Simulation summary

Within LDA, the Zr-Ta-Fe compound ZrTa₂Fe₃ (P4/mmm) is found to have a magnetic moment per atom of 0.31 μB/atom. the Ti-Au compound Ti₃Au₅ (P4/mmm) was studied in WC, where its magnetic moment per atom equals 0.14 μB/atom. Within v2-sregTM, manganese distannide (I4/mcm) (+1.6% uniaxial strain along [001]) is found to have a magnetic moment per atom of 0.73 μB/atom. Within r2SCAN, manganese platinum telluride (MnPtTe) (R3m) (-1.5% uniaxial strain along [1-100]) is found to have a magnetic moment per atom of 0.00 μB/atom. Within LAK, barium ruthenium cadmium oxide (Ba₂RuCdO₆) (Fm-3m) is found to have a magnetic moment per atom of 0.20 μB/atom. neodymium iridium antimonide (NdIrSb) (I4₁md) (at 3 GPa) was studied in PBEsol+SOC, where its magnetic moment per atom equals 1.03 μB/atom. Within PBEsol, face-centered cubic nickel (+0.75% uniaxial strain along [111]) is found to have a magnetic moment per atom of 0.60 μB/atom. When unstrained Ni (fcc, Fm-3m) is measured, the saturation moment per atom is 0.61 μB (298 K). the Mn-Ni-Bi compound Mn₆NiBi₂ (P-62m) (-2% biaxial strain in the (10-10) plane) was studied in HSE06, where its magnetic moment per atom equals 0.05 μB/atom.